[TASK] Si dangling bond (backed by three N) near the interface of SiO2 on Si3N4 (model 2), 2.4 Å into the amorphous Si3N4 from interface 2 (remark: one site in one model; shallow levels aren't counted): stable charge state q at E_F = E_V (amorphous Si3N4) = 1 e, stable charge state at the CBM of amorphous Si3N4 = -1 e